DFT results

At the HSE06 level, orthorhombic Ti₄CuAg₅ (space group Amm2) (remark: doubtful: the cell and its end members may not have kept one structure) shows an enthalpy of mixing ΔH_mix from the I4/mmm end members Ti₂Cu₃ and Ti₂Ag₃ of 27.18 meV per atom.